First-principles data

Mg4CdS4Te (R3m), ε_biax = +1% in the (0001) plane | GGA-PBE | a-axis lattice constant 4.199 angstrom | c 50.64 angstrom | density ρ 3.000 g/cm3 | avg. NN distance rNN 2.519 angstrom | shortest Te–X distance (X in the first shell) 2.764 angstrom | longest Te–neighbour distance in the first coordination sphere 2.822 angstrom